Calculated properties

compound; case; functional; remark; result
Ba-doped SrTiO3 perovskite (3 Ba replacing Sr per 4 f.u.); lowest arrangement found, (001) film clamped to the lattice of SrMoO3, space group Pm, pseudocubic axes a ≤ b; GGA-PBEsol; "not checked against measurements; for one orientation of the dopants; omits the quantum motion that keeps real SrTiO3 non-polar; includes local shifts around the defects"; "mean polar off-centring of titanium along the a axis 0.073 Å; site-averaged Ti polar displacement δb 0.073 Å; average polar displacement of Ti along c 0.111 Å"
rutile-phase TiO2 containing 2 Al in place of Ti and 1 vacant O site per 8 formula units; single quasirandom supercell with Cm symmetry at zero stress, a ≤ b along the ideal rutile axes; r2SCAN+rVV10; "not checked against measurements; undoped rutile TiO2 comes out much too soft; includes local shifts around the defects"; "mean polar off-centring of titanium along the a axis 0.072 Å; site-averaged Ti polar displacement δb 0.072 Å; average polar displacement of Ti along c 0.007 Å; formal-charge ionic polarization 9.2 μC cm⁻²"
Nd-doped anatase TiO2 with 2 Nd substituting for Ti and 1 oxygen vacancy per 8 formula units; most stable configuration found, fully relaxed cell, P1 symmetry, ideal anatase axes with a ≤ b; GGA-PBEsol; "not checked against measurements; the anatase cell is probably only metastable; the anatase cell is partly reconstructed; an anion lies between two sites, so this means little; includes local shifts around the defects"; "mean polar off-centring of titanium along the a axis 0.010 Å; site-averaged Ti polar displacement δb 0.050 Å; average polar displacement of Ti along c 0.004 Å; formal-charge ionic polarization 3.4 μC cm⁻²"
rutile-type TiO2 with 2 substitutional Sc on the Ti sublattice and 2 interstitial H per 8-formula-unit cell; lowest-energy config. found, stress = 0, SG P1, ideal rutile axes, a ≤ b; r2SCAN+rVV10; "not checked against measurements; undoped rutile TiO2 comes out much too soft; includes local shifts around the defects"; "mean polar off-centring of titanium along the a axis 0.072 Å; site-averaged Ti polar displacement δb 0.024 Å; average polar displacement of Ti along c 0.018 Å; formal-charge ionic polarization 9.5 μC cm⁻²"
rutile-phase TiO2 containing 2 Al in place of Ti and 1 vacant O site per 16 formula units; lowest arrangement found, (001) film at -2% biaxial strain, space group Fmm2, the ideal rutile cell's axes a ≤ b; DFT-LDA; "not checked against measurements; the rutile cell can't hold a distortion that may lower it; functionals disagree on whether it's polar; undoped rutile TiO2 comes out much too soft; includes local shifts around the defects"; "mean polar off-centring of titanium along the a axis 0.031 Å; site-averaged Ti polar displacement δb 0.031 Å; average polar displacement of Ti along c 0.000 Å"
TiO2 in the anatase structure with 1 Ti vacancy accompanying 4 Ti-site Ta per 16 formula units; most stable configuration found, fully relaxed cell, C2 symmetry, ideal anatase axes with a ≤ b; DFT-LDA; "not checked against measurements; functionals disagree on whether it's polar; includes local shifts around the defects"; "mean polar off-centring of titanium along the a axis 0.006 Å; site-averaged Ti polar displacement δb 0.006 Å; average polar displacement of Ti along c 0.000 Å"
Gd-doped anatase TiO2 with 2 Gd substituting for Ti and 1 oxygen vacancy per 16 formula units; most stable configuration found, fully relaxed cell, P1 symmetry, ideal anatase axes with a ≤ b; DFT-LDA; "not checked against measurements; the anatase cell is probably only metastable; includes local shifts around the defects"; "mean polar off-centring of titanium along the a axis 0.004 Å; site-averaged Ti polar displacement δb 0.005 Å; average polar displacement of Ti along c 0.034 Å"
rutile cell of 8 TiO2 formula units with substitution of 2 La for Ti and 2 Cl for O; lowest-energy config. found, stress = 0, SG P1, ideal rutile axes, a ≤ b; DFT-LDA; "not checked against measurements; the rutile cell is probably only metastable; the rutile cell is partly reconstructed; undoped rutile TiO2 comes out much too soft; includes local shifts around the defects"; "mean polar off-centring of titanium along the a axis 0.082 Å; site-averaged Ti polar displacement δb 0.074 Å; average polar displacement of Ti along c 0.084 Å; formal-charge ionic polarization 17.4 μC cm⁻²"
rutile-phase TiO2 containing 4 F in place of O and 1 vacant Ti site per 16 formula units; lowest-energy config. found, stress = 0, SG P1, ideal rutile axes, a ≤ b; r2SCAN+rVV10; "not checked against measurements; undoped rutile TiO2 comes out much too soft; includes local shifts around the defects"; "mean polar off-centring of titanium along the a axis 0.014 Å; site-averaged Ti polar displacement δb 0.030 Å; average polar displacement of Ti along c 0.017 Å"
rutile-type TiO2–SiO2 superlattice with (001) interfaces; 3/1 cation-layer stacking, stress-free Amm2 structure, axes of the ideal rutile cell, a ≤ b; GGA-PBEsol; "not checked against measurements; undoped rutile TiO2 comes out much too soft"; "mean polar off-centring of titanium along the a axis 0.095 Å; site-averaged Ti polar displacement δb 0.095 Å; average polar displacement of Ti along c 0.000 Å"
Ga/Nb-substituted BaTiO3 in the perovskite structure (1 Ti-site Ga and 1 Ti-site Nb per 8 f.u.); lowest-energy configuration found, zero stress, space group Cm, pseudocubic axes with a ≤ b ≤ c; GGA-PBEsol; "not checked against measurements; includes local shifts around the defects"; "mean polar off-centring of titanium along the a axis 0.063 Å; site-averaged Ti polar displacement δb 0.063 Å; average polar displacement of Ti along c 0.114 Å"
perovskite SrTiO3 with 1 La for Sr and 1 Al for Ti in 4 formula units; lowest arrangement found, (111) film at +2% biaxial strain, space group P1, pseudocubic axes a ≤ b ≤ c; r2SCAN+rVV10; "not checked against measurements; functionals disagree on how polar it is; for one orientation of the dopants; omits the quantum motion that keeps real SrTiO3 non-polar; includes local shifts around the defects"; "mean polar off-centring of titanium along the a axis 0.018 Å; site-averaged Ti polar displacement δb 0.044 Å; average polar displacement of Ti along c 0.005 Å"
perovskite SrTiO3 with 1 substitutional In_Ti and 1 interstitial H in 4 formula units; most stable configuration found, fully relaxed, P1 symmetry, pseudocubic a ≤ b ≤ c; DFT-LDA; "not checked against measurements; omits the quantum motion that keeps real SrTiO3 non-polar; includes local shifts around the defects"; "mean polar off-centring of titanium along the a axis 0.006 Å; site-averaged Ti polar displacement δb 0.031 Å; average polar displacement of Ti along c 0.103 Å"
H-doped perovskite SrTiO3 (2 interstitial H, 1 Sr-site vacancy in 4 formula units); lowest-energy configuration found, zero stress, space group Cm, pseudocubic axes with a ≤ b ≤ c; GGA-PBEsol; "not checked against measurements; omits the quantum motion that keeps real SrTiO3 non-polar; includes local shifts around the defects"; "mean polar off-centring of titanium along the a axis 0.153 Å; site-averaged Ti polar displacement δb 0.077 Å; average polar displacement of Ti along c 0.000 Å"
rutile-phase TiO2; (100) film strained 50% of the way to the lattice of RhO2, space group Pnn2, the ideal rutile cell's axes; r2SCAN+rVV10; "not checked against measurements; functionals disagree on whether it's polar; undoped rutile TiO2 comes out much too soft"; "mean polar off-centring of titanium along the a axis 0.000 Å; site-averaged Ti polar displacement δb 0.000 Å; average polar displacement of Ti along c 0.051 Å"
(001) superlattice composed of the perovskites SrTiO3 and BaTiO3; 3 and 1 cation planes in turn, stress-free, space group Cm, pseudocubic axes a ≤ b; r2SCAN+rVV10; "not checked against measurements; its symmetry isn't settled; omits the quantum motion that keeps real SrTiO3 non-polar"; "mean polar off-centring of titanium along the a axis 0.053 Å; site-averaged Ti polar displacement δb 0.053 Å; average polar displacement of Ti along c 0.067 Å"